HF2⁻-induced splitting of Si(OH)3-OSiH3 (SiO2 model cluster) at its Si–O bond under aqueous conditions, 1 M etchant, 6 more waters treated explicitly, associative channel by LC-ωPBE-D3(BJ)/SMD//B3LYP-D4 (remark: this method missed its lab check; the change with temperature is unreliable) => base-10 logarithm of the per-bond Eyring rate in s⁻¹ at 80 °C and an etchant concentration of 1 mol L⁻¹ 2.6
OH⁻/N(CH3)4⁺ attack on the Si–N bond of Si(OSiH3)(NH2)2–NHSiH3 (SiON cluster model) in water, 3 more waters included explicitly, 1 mol dm⁻³ etchant with its components already associated, proceeds associatively by PBE0-D3(BJ)/SMD//B3LYP-D4 (remark: this method missed its lab check; the change with temperature is unreliable; probably overstates the barrier, as another protonated group would leave first; ωB97M-V's Si-N barriers are far below those from measured etch rates) => log10 of the Eyring rate constant per bond (s⁻¹) at 80 °C and 1 M preassociated etchant 2.8